DFT results

| Crystal | Symmetry | Case | Functional | Remark | Average electron effective mass [m_e] |
|---|---|---|---|---|---|
| BiSbSe$_{3}$ | Cm | - | PBE+D3(BJ) | doubtful: the gap is so narrow that the bands may be inverted | 0.15 |
| Gd$_{2}$SSe$_{2}$ | P-6m2 | - | rSCAN | - | 0.72 |
| ZnPbO$_{2}$ | P4mm | - | LDA | doubtful | 0.38 |
| AlB$_{3}$N$_{3}$P | Pmm2 | P = 3 GPa | PBE+D3(BJ) | - | 0.39 |
| perovskite TiHgO$_{3}$ | R-3c | under uniaxial strain of -1% in the [1-100] direction | PBEsol | - | 0.42 |
| InScN$_{2}$ | P4/mmm | - | revPBE | - | 0.12 |
| InGa5N6 | Cm | -0.5% biaxial strain in the (001) plane | PBEsol | - | 0.14 |
| Cu$_{5}$AgI$_{6}$ | Pm | - | PBE | - | 0.15 |
| SnHf$_{2}$SiO$_{8}$ | I-4m2 | (001) biaxial strain, ε = +1.5% | LDA | - | 0.58 |
| AlB$_{5}$P$_{6}$ | P-62m | - | LDA | - | 0.29 |
| SnSi$_{4}$C$_{5}$ | I-4m2 | (100) biaxial strain, ε = +1.5% | PBE | - | 0.30 |
| Pb$_{2}$P$_{2}$O$_{7}$ | P2$_{1}$/c | (001) biaxial strain, ε = +3% | PBE | - | 0.84 |
| AlNbO4 | P-4m2 | - | optB88-vdW | doubtful | 0.74 |
| Ga7PAs6 | R3m | -3.6% biaxial strain in the (0001) plane, other dimensions held | PBE | - | 0.05 |
| AlGaInN$_{3}$ | Imm2 | - | PBE | - | 0.16 |
| orthorhombic Ta$_{3}$N$_{5}$ | - | (001) biaxial strain, ε = -3% | PBEsol | - | 0.33 |
| Cu$_{2}$CsCl$_{3}$ | Cmcm | (001) biaxial strain, ε = +4.5% | PBEsol | - | 0.41 |
| orthorhombic Pb4SSeTe2 | Pmm2, #25 | -0.8% (001) biaxial strain | PBEsol | doubtful: the gap is so narrow that the bands may be inverted | 0.12 |
| Zr$_{2}$PbBaO$_{6}$ | Pmm2 | - | PBE | - | 0.69 |
| Zn$_{5}$S$_{3}$Se$_{2}$ | R3m | +4.5% [11-20]/[1-100] shear strain | LDA | - | 0.14 |
| Y$_{2}$Tl$_{2}$S$_{3}$O | Pm | - | PBEsol | - | 0.65 |
| ZnMgGe$_{2}$O$_{6}$ | R3 | - | PBEsol | - | 0.28 |
| Sc$_{5}$GaN$_{6}$ | P-3m1 | - | PBE | doubtful: the gap is so narrow that the bands may be inverted | 0.28 |
| andalusite (Al$_{2}$SiO$_{5}$) | - | - | r2SCAN+rVV10 | - | 0.46 |